Calculated properties

Au3RuNb10Ta2 in Pmmm, no. 47 / r2SCAN / bare plasma frequency ω_pl: 2.50 eV / RMS Fermi velocity: 1.86 ×10⁵ m/s / figure of merit ρ_0λ: 17.1 ×10⁻¹⁶ Ω m² / smallest intraband plasma frequency: 2.40 eV / largest intraband plasma frequency: 2.57 eV / ρ_0λ along the best axis: 16.2 ×10⁻¹⁶ Ω m²
BaCu3F9 in Amm2 / r2SCAN / ΔE_f: -2.28 eV atom⁻¹
CeKCs2Br6 in Fm-3m, no. 225 / r2SCAN+U / splitting between the top valence band and the next same-spin band: 1.61 eV / absolute VBM↑–VBM↓ separation: 1.62 eV
Sc2Ru5B4 in Pbam / r2SCAN / lightness (L*): 77 / a* value: -1 / colour coordinate b*: -1 / colour coordinate C* (CIELAB): 1
KDyC2O6 in C2/c, no. 15 / r2SCAN / electron band mass: 1.30 m_0
PdSe in R3m, no. 160 / r2SCAN / unscreened plasma energy of the conduction electrons: 3.56 eV / lowest principal unscreened plasma frequency: 2.16 eV / lowest plasmon frequency: 3.89 eV / energy width of the transparent range above the plasmon: 0.00 eV / −ε′/ε″ (633 nm): 0.30 / solar absorptance of an opaque sample: 40 %
Ca2SrAsN in P4/mmm, no. 123 / r2SCAN / abs(C_Q) for Ca: 11.1 MHz / frequency of the uppermost Ca NQR line: 2.38 MHz / V_zz(As): 6.90 ×10²¹ V/m² / EFG asymmetry parameter η at the As site: 0.00 / abs(C_Q) for As: 51.9 MHz / frequency of the uppermost As NQR line: 25.9 MHz
CaK2I2Cl2 in I4/mmm, no. 139 / r2SCAN shifted to the HSE06 gap with spin–orbit coupling / real part of the refractive index at 589 nm with the electric field perpendicular to c: 1.76 / refractive index along the c axis at 589 nm: 1.80
ZnInSnSe4 in Imma / r2SCAN+rVV10 / mean Bader effective charge Q_B of Zn: 0.84 e / mean Bader effective charge Q_B of In: 1.26 e / mean Bader effective charge Q_B of Sn: 1.16 e / mean Bader effective charge Q_B of Se: -0.82 e
La5BaTe6 in C2/m, no. 12 / r2SCAN+rVV10 (remark: metallic, and in good metals electrons carry most of the heat) / B/G: 2.18 / speed of sound (longitudinal): 3.75 km s⁻¹ / v_t: 2.00 km s⁻¹ / mean sound velocity v_m: 2.23 km s⁻¹ / T_Debye: 203 K / κ_min: 0.40 W/(m·K)
SnInMnCl5 in C2/c, no. 15 / r2SCAN+U+rVV10 / volume per atom: 30.1 Å³ per atom
AuCu4Sr2Sb3 in P-4m2, no. 115 / r2SCAN / bare plasma frequency ω_pl: 3.77 eV / RMS Fermi velocity: 6.80 ×10⁵ m/s / figure of merit ρ_0λ: 26.0 ×10⁻¹⁶ Ω m² / smallest intraband plasma frequency: 2.12 eV / largest intraband plasma frequency: 4.37 eV / ρ_0λ along the best axis: 20.2 ×10⁻¹⁶ Ω m²
Ti3MnC2As2 in P3m1 / r2SCAN / ΔE_f: -0.79 eV atom⁻¹
Cu2MgO4 in Pbcm / r2SCAN / hole effective mass along a: 2.1 m_0 / m*_h,∥c: 3.1 m_0 / b-axis hole effective mass: 22 m_0
AgFrO in I4/mmm, no. 139 / r2SCAN+rVV10 / hole effective mass m_h* in the (001) plane: 5.6 m_0 / m*_h,∥c: 0.99 m_0
SrCaSb in I4/mmm / r2SCAN+rVV10 / elastic constant C11: 67.0 GPa / elastic constant C12: 21.1 GPa / elastic constant C13: 16.1 GPa / elastic constant C33: 89.1 GPa / elastic constant C44: 25.5 GPa / elastic constant C66: 36.1 GPa